{"formula": "diamond cubic Si", "case": "F(i)–C(i) complex, charge 0, spin 1/2, about Cs symmetry, nucleus: Si with 1 C at 1.87 Å and 3 Si at 2.32 to 2.47 Å, 1.87 Å from the atom with the most spin", "xc": "DD-PBE0 on HSE06 geometries", "remark": "sensitive to the k-mesh; the isotropic part lacks core polarization", "Si-29 contact hyperfine constant [MHz]": 23.7, "axial component b of the ²⁹Si hyperfine tensor (A∥ = a + 2b) [MHz]": 0.60}
{"formula": "3C-SiC", "sg": "No. 216", "case": "V(Si)–V(C) complex, 3C polytype, charge 0, spin 1, about C3v symmetry, nucleus: Si with 4 C at 1.88 to 1.89 Å, 4.65 Å from the atom with the most spin, mean of 3 alike", "xc": "r2SCAN on HSE06 geometries", "remark": "the isotropic part lacks core polarization", "Si-29 contact hyperfine constant [MHz]": -1.80, "axial component b of the ²⁹Si hyperfine tensor (A∥ = a + 2b) [MHz]": -0.35}